Within HSE06, MgSc₂Se (R3̄m) is found to have a stiffness matrix element C13 of 39.54 GPa, a stiffness matrix element C33 of 88.85 GPa, a stiffness matrix element C44 of 39.50 GPa, a Poisson's ratio (Voigt–Reuss–Hill average) of 0.285, a longitudinal wave speed c_L in a polycrystal of 5.269 km/s and a speed of sound (shear waves, polycrystal) of 2.890 km/s.

ScIn₂AlN₄ (Cmmm) (external pressure of 3 GPa) was studied in HSE06, where its volume equals 11 Å³/atom.

CaAl₂Te₄ (I422) was studied in PET-OMAD-S (machine-learned potential), where its volume equals 30 Å³/atom.

MoAu5 (Cmmm) was studied in HSEsol (remark: not the ground state), where its calculated bandgap equals 0.0 eV.